Computed values

At the r2SCAN level, PdAs$_3$ (space group Im$\bar{3}$) shows a formation energy per atom of -0.2 eV/atom.
At the r2SCAN0 level, Lu$_2$BaO$_4$ (space group Pnma) shows a formation energy per atom of -3.6 eV/atom.
According to r2SCAN, ScCu3Al2 (space group P63/mmc) has a formation energy per atom of -0.4 eV/atom.
According to r2SCANh, GeSiS4 (space group I-4) has a formation energy per atom of -0.6 eV/atom.
At the r2SCAN level, orthorhombic FeMnP (space group Pnma) shows a formation energy per atom of -0.5 eV/atom.
At the r2SCAN level, tetragonal samarium indium telluride (Sm2InTe) (space group P4/mmm) shows a formation energy per atom of -1.0 eV/atom.
At the r2SCAN level, Sc6Co2Ru (space group Immm) shows a formation energy per atom of -0.2 eV/atom.
At the HSE06 level, SnCdGeSbP (space group P1) shows a formation energy per atom of 0.0 eV/atom.
According to r2SCAN+rVV10, TiAg$_2$TeO$_6$ (space group R3) has a formation energy per atom of -1.5 eV/atom.
At the HSE06 level, ordered Mg$_{0.4}$Cd$_{0.6}$Se (space group I$\bar{4}$m2) shows a formation energy per atom of -1.0 eV/atom.
According to r2SCAN, Pt$_2$Mg (space group Fd$\bar{3}$m) has a formation energy per atom of -0.6 eV/atom.
According to r2SCAN, Sr6Sn2ON (space group Fm-3m) has a formation energy per atom of -1.3 eV/atom.